{"formula": "Cs12O2Br5Cl3", "sg": "R32", "xc": "r2SCAN", "mixing energy relative to Cs6OCl4 and Cs6OBr4 in the R-3c structure [meV atom⁻¹]": 5.577}
{"formula": "Cs6OBrCl3", "sg": "R-3c", "xc": "revPBE+D3(BJ)", "remark": "doubtful: it includes the strain energy of another functional's geometry", "mixing energy relative to Cs6OCl4 and Cs6OBr4 in the R-3c structure [meV atom⁻¹]": 4.669}